GGA-PBE predicts that CdPt2Ba2 in Immm has a mass density of 9.24 g/cc, a decomposition energy ΔEd (compound minus competing phases) of 46 meV/atom, an E_coh of 3.77 eV per atom and a DOS at the Fermi level of 0.68 per eV per atom.
VASP (mBJ) gives a 0.95-µm-thick GaP layer doped at 1 × 10¹⁵ cm⁻³ a BV of 51.8 V and an electron drift velocity at the breakdown field of 0.664 10⁷ cm/s.